DFT results

Within transition-state theory on PBEsol with r2SCAN+rVV10's prefactor, a single V adatom on monolayer 1T-HfS2 (remark: the same calculation in r2SCAN+rVV10 missed its lab check on barriers) is found to have a single-path hopping rate in the most favourable direction at 25 °C of 4.6e-07 s⁻¹, a single-path hopping rate in the most favourable direction at 100 °C of 0.0033 s⁻¹, a single-path hopping rate in the most favourable direction at 250 °C of 80 s⁻¹ and a single-path hopping rate in the most favourable direction at 400 °C of 22000 s⁻¹.
A germanium-on-silicon substitution complexed with a hafnium-on-silicon substitution in α-quartz SiO₂ (No. 154) (charge -1, spin 1/2, about C1 symmetry, nucleus: O with 1 Ge at 1.79 Å and 1 Hf at 1.92 Å, 1.79 Å from the atom with the most spin) was studied in DD-PBE0 on HSE06 geometries (remark: a lower, rearranged state exists), where its a_iso(¹⁷O) equals -11.0 MHz, its uniaxial hyperfine constant b of the oxygen-17 nucleus (A∥ = a + 2b) equals -4.38 MHz, its e²qQ/h for ¹⁷O equals -3.84 MHz and its N↑ − N↓ in the atom's Voronoi cell equals 0.023 electrons.
Within RPBE on rescaled r2SCAN geometries, the bound P–vacancy pair, with the vacancy on the Co site, in CoSi₂ (No. 225) (remark: not checked against measurements) is found to have a log₁₀ cv for 50% P trapping at 100 °C (cv in vacancies per host atom) of -21.1, a log₁₀ cv for 50% P trapping at 400 °C (cv in vacancies per host atom) of -11.7 and a log₁₀ cv for 50% P trapping at 800 °C (cv in vacancies per host atom) of -7.3.
antipolar orthorhombic (Pbca) Hf0.5Zr0.5O2 with Er on 6.25% of the cation sites and compensating vacancies on 1.56% of the O sites (clamped to the polar phase's (001) plane at -2% biaxial strain, in its own lowest orientation, one quasi-random Hf15Zr15Er2O63 cell) was studied in DFT-LDA (remark: not checked against measurements), where its energy relative to the polar o-phase (Pca2_1) film equals -43.5 meV per formula unit.
H₂O adsorbed on the Ru(0001) surface precovered with 2.0 × 10^14 CH₂CHCHCH₂/cm² (1.02 nm² surface supercell) was studied in rev-vdW-DF2, where its net Bader charge of the adsorbate equals -0.02 e, its adsorption-induced work function change equals -0.10 eV and its highest adsorbate normal-mode frequency (harmonic approximation) equals 3504 cm^-1.
Within PBEsol ΔSCF on r2SCAN+rVV10 geometries, a C atom (bonded to 2 H, C and Ga; one of 3 alike) of intact adsorbed GaEt3 on (2×1)-reconstructed Si(100) surface with one Si–NH₂ and one Si–H per dimer, all Si–NH₂ on the same side of the row (at a coverage of 0.85/nm²) (remark: not checked against measurements) is found to have a CLS of C 1s relative to C bonded to 2 H, C and Ga in triethylgallium vapour of -2.08 eV.
Within GGA-PBEsol, wurtzite AlN co-doped with Ca (8.33% of cation sites) and Ti (8.33% of cation sites) ((0001) film, 0% biaxial strain, Al₄₀Ca₄Ti₄N₄₈ SQS cell, homogeneous polarization switching via the h-BN-like structure) (remark: the same calculation in r2SCAN+rVV10 missed its lab check; real films switch at far lower fields) is found to have a forward-switching intrinsic Ec, from the steepest gradient of the energy–polarization path of 29.3 MV/cm and an Ec,int from the path's maximum slope, backward direction of 27.9 MV/cm.
an MFM capacitor at V = 0 (film: Pca21 Hf₀.₅Zr₀.₅O₂ (001), both electrodes: RuO₂ (100) with O termination) (8 cation planes thick, ordered alloy, rutile RuO2 strained to fit the film, abrupt single-domain model, polarization counted from cubic fluorite, with 1/2 O added and 1/2 H added for each outermost cation at its top interface, polarized away from the top interface) was studied in spin-polarized r2SCAN+rVV10 on geometries relaxed without spin (remark: not checked against measurements; an energy is sensitive to spin; the film became distorted at an interface; the reference film became distorted at an interface; includes any change in the interface's reconstruction), where its energy change from the stoichiometric interface relative to O₂ and H₂ at 0 K, uncorrected equals -0.70 eV per OH added.